First-principles data

Crystal  Space group  Case  Functional  Remark  Effective diffusion activation energy along [100] at 300 °C, Ir vacancy mechanism, sum of formation and migration energies [eV]  Effective diffusion activation energy along [100] at 300 °C, Si vacancy mechanism, sum of formation and migration energies [eV]  Effective activation energy for diffusion along a via the Ir antisite-vacancy pair at 300 °C (formation + migration) [eV]  Effective activation energy for diffusion along a via the Si antisite-vacancy pair at 300 °C (formation + migration) [eV]  Effective E_a of diffusion by the divacancy mechanism at 300 °C, a direction, sum of formation and migration energies [eV]  Effective activation energy for Ir interstitial-mediated diffusion along the a axis at 300 °C (formation + migration) [eV]
orthorhombic iridium monosilicide  Pnma  0.2 at.% excess Si  PBEsol + dilute-defect thermodynamics  the same calculation in r2SCAN missed its lab check on diffusion in compounds; the perfect crystal would probably distort at 0 K; a lower path may exist; the crystal distorts easily, so it may depend on the cell; may not be converged with the cell's size  3.06  5.20  9.80  3.31  5.17  5.59